Calculated properties

Calculations on GaS (P6_3/mmc, No. 194) (initial structure: wurtzite) with PBEsol+D3 yield a volume per atom of 20.8 Å3/atom.
With HSE06, we obtain for CaCo2O4 (Pnma) (+1% uniaxial strain along [100]) a theoretical VBM–CBM gap of 3.49 eV.
Calculations on AsO6Pb2Ta (Amm2, No. 38) (-1% axial strain in the [001] direction) with PET-OMAD-S (machine-learned potential) yield a volume per atom of 14.4 Å3/atom.
Calculations on Hf3N8Si3 (R-3m, No. 166) with PET-OMat-S (machine-learned potential) yield a compression modulus of 231 GPa.
With PBE0@PBE, we obtain for CdTe3Zn2 (P6_3mc, No. 186) a theoretical direct gap Eg,dir of 2.449 eV.
With LDA, we obtain for C5Pb6 (C2/m, No. 12) a theoretical VBM–CBM gap of 0.00 eV.
Calculations on C3GeO8 (C2, No. 5) (+4.5% isotropic strain within the (001) plane) with PBEsol yield a hole effective mass (harmonic mean over directions) of 2.016 m0, an E(ε) − E(0) of 16.31 meV/atom and a mean in-plane normal stress in the tension-positive convention of 6.604 GPa.
Calculations on K2CuSb (Cmcm) (-1% biaxial strain in the (001) plane) with r2SCAN yield a theoretical direct gap Eg,dir of 1.481 eV.
With SevenNet-0+D3(BJ) (machine-learned potential), we obtain for glaserite K3NaO8S2 a compression modulus of 37 GPa.
Calculations on BrGaMnSe2 (P2/m, No. 10) with PET-OMat-S (machine-learned potential) (remark: not the ground state) yield a frequency of the lowest Γ-point optical mode (negative values denote imaginary frequencies) of -60.69 1/cm.
Calculations on Pb7S5Te2 (C2/m, No. 12) with PET-OMat-S (machine-learned potential) yield a frequency of the lowest Γ-point optical mode (negative values denote imaginary frequencies) of -32.48 1/cm.
Calculations on Cl3PSc2 (P4/mmm, No. 123) (+1.5% axial strain in the [110] direction) with PBEsol yield a mean strain normal to the load axis of -0.331 %.
With r2SCAN+D3(BJ), we obtain for Br2Cu2Se (Pmmm, No. 47) (P = 2 GPa) a longest center-to-vertex distance in the Se coordination polyhedron of 2.348 angstrom and a volume change of -9.032 %.
With PBE, we obtain for Fe7Ge6Sc4 (Im-3m, No. 229) a magnetic moment per atom of 0.41 Bohr magnetons per atom.
Calculations on HILi6S2 (C2, No. 5) with MACE-MPA-0 (machine-learned potential) (remark: without LO-TO splitting) yield a maximum zone-center phonon frequency (no LO-TO splitting) of 938 1/cm.
With rVV10, we obtain for MoSe8V3 (P-6m2, No. 187) a formation enthalpy of -0.63 eV per atom.